First-principles data

HSE06-D3(BJ)//r²SCAN+rVV10 gives the reaction Co(C5H5)* + H2 → CoH* + CpH on Cu2O(100) with 5.6 bridging OH per nm² (a model of copper's native oxide), carrying the product of O-H* + CoCp2 → O-Co(C5H5)* + CpH (1.43 nm² cell) (remark: not checked against measurements; the precursor's own reaction is doubtful) a reaction energy (from the separated reactants to the adsorbed products) of 0.87 eV.